formula & symmetry & case & theory & remark & magnetic moment [μB/atom] \\
\hline
MgNiCr$_4$O$_8$ & F$\bar{4}$3m, no. 216 & - & DFT-LDA & - & 0.9 \\
tetragonal O$_{6}$RuSnSr$_{2}$ & #87 & +4.5% uniaxial strain along [110], other dimensions held & DFT (PBEsol) & - & 0.2 \\
Li$_3$MnO$_3$ & P4$_2$/mnm, no. 136 & - & r2SCAN meta-GGA & - & 0.0 \\
FeCoNi$_2$ & R$\bar{3}$m, no. 166 & - & PBE+D2 & - & 1.4 \\
RbFe2Bi2 & I4/mmm & spins ferromagnetic & DFT (PBE) & - & 0.9 \\
RuFe$_2$Pd & P4/mmm, no. 123 & under biaxial strain of +0.75% in the (100) plane & DFT (PBEsol) & not the ground state & 1.7 \\
CuVO$_2$F$_2$ & P2$_1$/c, no. 14 & - & r2SCAN meta-GGA & - & 0.1 \\
LiMnO$_2$ & Fddd, no. 70 & - & DFT-LDA & - & 0.0 \\
BaMnAsBi & I$\bar{4}$m2, no. 119 & in the unit cell of BaMnSbBi & PBE+U & - & 0.0 \\
CuGaO$_2$ & P3m1, no. 156 & pressurized to 4 GPa & DFT (PBE) & - & 0.0 \\
Mn2SeTe & P-6m2 & - & DFT-LDA & - & 0.0 \\
WCo2 & P-3m1 & - & MS2 & - & 1.0 \\
La$_2$CrFeO$_6$ & P4/mmm, no. 123 & - & DFT (PBE) & not the ground state & 0.6 \\
CoNiAl2 & Pm & +1.6% biaxial strain in the (001) plane & LAK & - & 0.3 \\
NaLaRu$_2$O$_6$ & I$\bar{4}$2m, no. 121 & under biaxial strain of +1.6% in the (001) plane & optB88-vdW & - & 0.3 \\
La$_2$TiVO$_6$ & Fm$\bar{3}$m, no. 225 & - & r2SCAN meta-GGA & - & 0.3 \\
Mn$_2$GaAl & Pmmm, no. 47 & opposite spins on successive (100) layers & r2SCAN meta-GGA & - & 0.0 \\
CoNi2Cu2 & R3m & -1.5% biaxial strain in the (0001) plane, other dimensions held & DFT (PBE) & - & 0.4 \\
PbFePO$_5$ & C2/m, no. 12 & - & PBE+U & - & 0.0 \\
Mo2Co2Ni & I4/mmm & +2.25% biaxial strain in the (110) plane & DFT-LDA & - & 0.5 \\
Cr$_6$FeNi & Pm$\bar{3}$, no. 200 & - & DFT (PBE) & - & 0.3 \\
FeNiB$_2$ & Imma, no. 74 & (001) plane strained biaxially by +4.5%, remaining dimensions unchanged & DFT (PBE) & - & 0.2 \\
Mn & Fmmm & at 5 GPa & DFT (PBEsol) & - & 0.0 \\
KFeSe$_2$ & C2/c, no. 15 & under biaxial strain of +1.5% in the (001) plane & r2SCAN meta-GGA & - & 0.0 \\